First-principles data

HfO₂ (hafnium oxide) in Pca2₁, strontium–vacancy complex (Sr_Hf–V_O), charge +1, spin 1/2, on the O site with 3 Hf at a mean 2.10 Å, about C1 symmetry, nucleus: Hf with 7 O at 2.09 to 2.24 Å, 3.79 Å from the atom with the most spin by PBEsol on HSE06 geometries (remark: this charge is never the stable one; the electron may be partly the host's own; the isotropic part lacks core polarization) -> A_iso(¹⁷⁷Hf) -10.7 MHz, axial part (A∥ − A_iso)/2 of the ¹⁷⁷Hf hyperfine tensor 1.15 MHz
ordered Hf₀.₅Zr₀.₅O₂ in Pc, tantalum–yttrium complex (Ta_Hf–Y_Zr), polar orthorhombic phase, Hf and Zr in alternate (001) planes, charge +1, spin 1/2, about C1 symmetry, nucleus: Hf with 7 O at 2.05 to 2.21 Å, 2.16 Å from the atom with the most spin by PBEsol on HSE06 geometries (remark: a lower, rearranged state exists; the isotropic part lacks core polarization) -> A_iso(¹⁷⁷Hf) -15.2 MHz, axial part (A∥ − A_iso)/2 of the ¹⁷⁷Hf hyperfine tensor 0.40 MHz
hafnon (hafnium silicate), aluminum–nitrogen complex (Al_Si–N_O), charge +3, spin 1/2, about C1 symmetry, nucleus: Hf with 8 O at 2.00 to 2.41 Å, 3.29 Å from the atom with the most spin by PBEsol on HSE06 geometries (remark: the isotropic part lacks core polarization) -> A_iso(¹⁷⁷Hf) 27.1 MHz, axial part (A∥ − A_iso)/2 of the ¹⁷⁷Hf hyperfine tensor 3.66 MHz